DFT results

With optB86b-vdW, we obtain for ordered Bi2Te1.5S1.5 in #31 an effective mass of electrons of 0.28 m_0. Calculations on ordered Bi2S0.5Se2.5 in #12 with DFT-HSE06 yield an effective mass of electrons of 0.17 m_0. Calculations on Rb3AgI2 in #71 with HSE03 (remark: doubtful) yield an effective mass of electrons of 0.66 m_0. With DFT-r2SCAN, we obtain for Be2ZnCdS4 in #6 an effective mass of electrons of 0.35 m_0. Calculations on Cu2InAlTe2Se2 in P1 with HISS yield an effective mass of electrons of 0.15 m_0. With DFT-PBEsol, we obtain for ordered In0.4Ga0.6N in #119 an effective mass of electrons of 0.07 m_0. Calculations on ZnGa2SnAs4 in I-42m with EV93 yield an effective mass of electrons of 0.05 m_0. With r²SCAN+D3(BJ), we obtain for K2PF5 in #107 an effective mass of electrons of 1.04 m_0. Calculations on scheelite lutetium orthoniobate in #88 with AM05 yield an effective mass of electrons of 2.09 m_0. With r²SCAN+rVV10, we obtain for HgSiF6 in R-3 an effective mass of electrons of 0.66 m_0. Calculations on Au2GaBS4 in #82 with DFT-r2SCAN yield an effective mass of electrons of 0.15 m_0. Calculations on InGaScP3 in #186 with GAM (remark: doubtful) yield an effective mass of electrons of 0.64 m_0. Calculations on H6O2ICl in #160 with r²SCAN+rVV10 yield an effective mass of electrons of 0.36 m_0. With DFT-r2SCAN, we obtain for Ge3Si7 in I-4m2 an effective mass of electrons of 0.27 m_0. Calculations on Mg4BrClI6 in #8 with DFT (LDA) yield an effective mass of electrons of 0.33 m_0. Calculations on K3BrCl2F6 in #12 with GAM yield an effective mass of electrons of 1.16 m_0.